formula  space group  system  method  remark  result
Au2 Ba1 Ga1 Ge1  I-4m2  substitutional indium impurity at the gallium site, 20% In  LAK  -  N(E) within ~0.4 eV of EF 0.439 states/eV per atom
P1 Pd3 Pt1  C2/m  -  SG4  -  N(E) within ~0.4 eV of EF 0.497 states/eV per atom
Hf3 N8 Ti1 Zr4  P3m1  -  r2SCAN meta-GGA  -  unit-cell parameter a 3.142 Å; unit-cell edge length c 21.69 Å
B1 C2 La1 Y1  I4mm  -  DFT (PBEsol)  -  N(E) within ~0.4 eV of EF 0.293 states/eV per atom
Cu2 Pt3 W1  P4/mmm  -  EAM (force field)  doubtful: it relaxed to a cell whose proportions differ from the given one's by over 8%  atomic volume 14.1 Å³/atom
Ni1 Pt3  -  (100) film, about 8 Å thick, with W for the outermost Ni  HISS  doubtful: a missing or small moment may come from starting with too little spin, or none  N(E) within ~0.2 eV of EF 0.595 states/eV per atom
Sc3SnN2  P63/mmc  neutral Sc-on-Sn antisite, 36-atom cell  r2SCAN meta-GGA  -  N(E) within ~0.4 eV of EF 0.380 states/eV per atom
NbSn2PtS8  P2/m  -  HSE06+D3(BJ)  -  calculated band gap Eg 0.00 eV